Calculated properties

Formula	Case	Method	Remark	Result
a-In–Ga–Zn–O with cation ratio In:Ga:Zn = 3:1:1	Zn atom (neighbours O at 1.92, 1.96, 2.06, 2.23 and 2.23 Å; nearest metal Ga at 2.92 Å), defect-free quenched configuration #7	r²SCAN ΔSCF	not checked against measurements; a learned potential made the glass	E$_{B}$(Zn 2p) − ⟨E$_{B}$(Zn 2p, defect-free film)⟩ 0.31 eV
a-In–Ga–Zn–O with cation ratio In:Ga:Zn = 1:3:6	metal atom (of those within 4 Å) whose 1s level changes most at an O vacancy (charge +2)	LAK ΔSCF on r²SCAN geometries	not checked against measurements; a learned potential made the glass; without the cell's charged background, about 0.2 eV higher per unit of positive charge; some sites aren't minima in HSE06; some sites include a lasting rearrangement of the glass	average Zn 2p chemical shift at 24 zinc sites from the mean zinc binding energy in the defect-free film 0.64 eV; Zn 2p binding energy minus its mean value in the defect-free film (minimum over 24 Zn sites) -0.66 eV; maximum ΔE$_{B}$(Zn 2p) over 24 Zn-occupied sites, referenced to the mean for Zn in the defect-free film 1.34 eV; mean Zn 2p core-level binding-energy shift over the 17 sites bonded to 3 O (relative to the Zn mean in the defect-free film) 0.80 eV; mean Zn 2p core-level binding-energy shift over the 7 sites bonded to 4 O (relative to the Zn mean in the defect-free film) 0.22 eV
amorphous In-Ga-Zn oxide (In:Ga:Zn = 1:1:2)	Zn atom (neighbours O at 1.89, 1.98, 2.04 and 2.07 Å; nearest metal Ga at 2.70 Å; 3.66 Å from the defect) at an O vacancy (charge +2; the missing O was bonded to 2 In and 1 Ga; nearest metals In at 2.3 Å, In at 2.3 Å, Ga at 3.2 Å, Ga at 3.3 Å and Ga at 3.3 Å)	r²SCAN ΔSCF	not checked against measurements; a learned potential made the glass; includes a lasting rearrangement of the glass; without the cell's charged background, about 0.2 eV higher per unit of positive charge	E$_{B}$(Zn 2p) − ⟨E$_{B}$(Zn 2p, defect-free film)⟩ -0.14 eV
amorphous In-Zn mixed oxide with a molar In-to-Zn ratio of 1:3	Zn atom (neighbours O at 1.95, 1.95, 2.00 and 2.10 Å; nearest metal Zn at 2.86 Å; 2.65 Å from the defect) at an O vacancy (charge +2; the missing O was bonded to 2 In and 1 Zn; nearest metals In at 2.4 Å, In at 2.4 Å, Zn at 2.7 Å, Zn at 3.0 Å and Zn at 3.4 Å)	r²SCAN ΔSCF	not checked against measurements; a learned potential made the glass; without the cell's charged background, about 0.2 eV higher per unit of positive charge	E$_{B}$(Zn 2p) − ⟨E$_{B}$(Zn 2p, defect-free film)⟩ 0.14 eV
amorphous Ga-Zn mixed oxide with a molar Ga-to-Zn ratio of 1:1	Zn atom (neighbours O at 1.92, 2.06 and 2.19 Å; H at 1.65 Å; nearest metal Ga at 2.68 Å; 1.65 Å from the defect) at an O vacancy with one H 2.8 Å away (charge -1; as H on metal; the missing O was bonded to 2 Ga and 1 Zn; the metals nearest to the vacant site are Ga at 1.5 Å, Zn at 1.9 Å, Ga at 2.1 Å, Zn at 3.3 Å and Ga at 3.4 Å)	HSE06 ΔSCF on r²SCAN geometries	not checked against measurements; a learned potential made the glass; metals trap two of the electrons; without the cell's charged background, about 0.2 eV higher per unit of positive charge	E$_{B}$(Zn 2p) − ⟨E$_{B}$(Zn 2p, defect-free film)⟩ 0.35 eV
amorphous InGaZnO4	Zn atom (neighbours O at 1.96, 2.00 and 2.03 Å; H at 1.57 Å; nearest metal Zn at 2.72 Å; 1.57 Å from the defect) at an O vacancy with one H 2.3 Å away (charge +1; as H on metal; the missing O was bonded to 1 In, 1 Ga and 2 Zn; the metals nearest to the vacant site are Ga at 2.0 Å, Zn at 2.2 Å, Zn at 2.4 Å, In at 3.0 Å and Ga at 3.1 Å)	HSE06 ΔSCF on r²SCAN geometries	not checked against measurements; a learned potential made the glass; without the cell's charged background, about 0.2 eV higher per unit of positive charge	E$_{B}$(Zn 2p) − ⟨E$_{B}$(Zn 2p, defect-free film)⟩ 0.09 eV
amorphous In-Zn mixed oxide with a molar In-to-Zn ratio of 1:2	Zn atom (neighbours O at 1.85, 1.90 and 1.91 Å; nearest metal Zn at 3.03 Å), defect-free quenched configuration #7	HSE06 ΔSCF on r²SCAN geometries	not checked against measurements; a learned potential made the glass	E$_{B}$(Zn 2p) − ⟨E$_{B}$(Zn 2p, defect-free film)⟩ 0.40 eV
amorphous In-Zn mixed oxide with a molar In-to-Zn ratio of 2:1	Zn atom (neighbours O at 1.94, 1.97, 1.98 and 2.05 Å; nearest metal Zn at 2.49 Å; 3.64 Å from the defect) at interstitial H (charge +1; as a hydroxyl; nearest metals In at 2.6 Å, In at 2.7 Å, In at 2.7 Å, Zn at 2.8 Å and In at 2.9 Å)	r²SCAN ΔSCF	not checked against measurements; a learned potential made the glass; includes a lasting rearrangement of the glass; without the cell's charged background, about 0.2 eV higher per unit of positive charge	E$_{B}$(Zn 2p) − ⟨E$_{B}$(Zn 2p, defect-free film)⟩ 0.47 eV
amorphous Ga-Zn oxide (Ga:Zn = 1:2)	Zn atom (neighbours O at 1.90, 1.95 and 2.02 Å; H at 1.66 Å; nearest metal Zn at 2.81 Å; 1.66 Å from the defect) at an O vacancy holding one H (charge +1; as H on metal; the missing O was bonded to 4 Zn; nearest metals Zn at 1.7 Å, Zn at 2.0 Å, Zn at 2.2 Å, Zn at 2.7 Å and Zn at 3.2 Å)	HSE06 ΔSCF on r²SCAN geometries	not checked against measurements; a learned potential made the glass; without the cell's charged background, about 0.2 eV higher per unit of positive charge	E$_{B}$(Zn 2p) − ⟨E$_{B}$(Zn 2p, defect-free film)⟩ 0.35 eV
zinc-blende ZnSe	(Va$_\text{Se}$–N$_\text{Se}$) defect complex, charge -1, atom: Zn with 1 N at 1.91 Å and 2 Se at 2.46 Å, 1.9 Å from the defect	PBEsol ΔSCF on r²SCAN geometries	such values missed their lab check, which had only other elements	ΔBE(Zn 2p) vs. defect-free bulk -0.19 eV
amorphous Ga-Zn mixed oxide with a molar Ga-to-Zn ratio of 2:1	Zn atom (neighbours O at 1.98, 2.00, 2.11, 2.24, 2.29 and 2.47 Å; nearest metal Zn at 2.87 Å), defect-free quenched configuration #3	HSE06 ΔSCF on r²SCAN geometries	not checked against measurements; a learned potential made the glass	E$_{B}$(Zn 2p) − ⟨E$_{B}$(Zn 2p, defect-free film)⟩ 0.08 eV
a-In–Ga–Zn–O with cation ratio In:Ga:Zn = 2:1:3	Zn atom (neighbours O at 1.94, 1.96, 2.01 and 2.10 Å; nearest metal Zn at 2.90 Å; 2.44 Å from the defect) at interstitial H (charge +1; as a hydroxyl; nearest metals Zn at 2.4 Å, Zn at 2.4 Å, In at 2.5 Å, In at 2.6 Å and In at 2.7 Å)	r²SCAN ΔSCF	not checked against measurements; a learned potential made the glass; without the cell's charged background, about 0.2 eV higher per unit of positive charge	E$_{B}$(Zn 2p) − ⟨E$_{B}$(Zn 2p, defect-free film)⟩ 0.34 eV